First-principles data

According to harmonic phonons in HSE06 (as a correction to r²SCAN's), Li2O in P42/mnm (element: O) has a 1D u_rms (O, 0 K, HSE06) of 0.059 Å and a 1D u_rms (O, 298 K, HSE06) of 0.088 Å.